Simulation summary

Al₂Zn in I4/mcm, pressurized to 9 GPa
functional: DFT (PBEsol)
density of states within about 0.2 eV of the Fermi level: 0.322 states/eV per atom

GeNi₃Pd₃Si₂ in P6̄, +2.4% (0001) biaxial strain, out-of-plane dimension fixed
functional: DFT (r2SCAN)
density of states within about 0.2 eV of the Fermi level: 0.244 states/eV per atom

Hf₄PtZn in C2/m, constrained to the Hf₄PtCd lattice
functional: WC
density of states within about 0.2 eV of the Fermi level: 0.655 states/eV per atom

ordered Hf₀.₅Zr₀.₅N in P6̄m2
functional: AM05
density of states within about 0.2 eV of the Fermi level: 0.270 states/eV per atom

AuITe₂ in Pmma, biaxially strained by -1.5% in the (010) plane
functional: SCAN
remark: doubtful
density of states within about 0.2 eV of the Fermi level: 0.096 states/eV per atom

CuMo in R3̄m, constrained to the NbCu lattice
functional: DFT (PBEsol)
density of states within about 0.2 eV of the Fermi level: 0.814 states/eV per atom
mean Fermi velocity: 5.286 10⁵ m/s

NbWS2Se2 in P-6m2
functional: DFT (LDA)
density of states within about 0.2 eV of the Fermi level: 0.488 states/eV per atom

murashkoite (FeP), biaxially strained by +2% in the (001) plane
functional: DFT (r2SCAN)
remark: not the ground state
density of states within about 0.2 eV of the Fermi level: 0.311 states/eV per atom
spin polarisation near the Fermi level: -32.22 %
largest spin moment on one atom: 0.574 μB
experiment: unstrained FeP (MnP type, Pnma): ordered moment 0.41 μB (for Fe, double-helix order)

KLaO₆Ru₂ in I4̄2m, biaxially strained by +1.5% in the (001) plane
functional: LAK
density of states within about 0.2 eV of the Fermi level: 0.306 states/eV per atom
spin polarisation near the Fermi level: -89.63 %
largest spin moment on one atom: 1.426 μB

O₆Pb₂RuZr in Fm3̄m, pressurized to 8 GPa
functional: revTPSS
density of states within about 0.2 eV of the Fermi level: 0.268 states/eV per atom
spin polarisation near the Fermi level: -96.71 %
largest spin moment on one atom: 1.403 μB

HfN₅NbTi₂Zr in Imm2
functional: vdW-DF-cx
density of states within about 0.2 eV of the Fermi level: 0.409 states/eV per atom

B2 W₀.₅Mo₀.₅
functional: DFT (LDA)
density of states within about 0.2 eV of the Fermi level: 0.519 states/eV per atom
mean Fermi velocity: 6.586 10⁵ m/s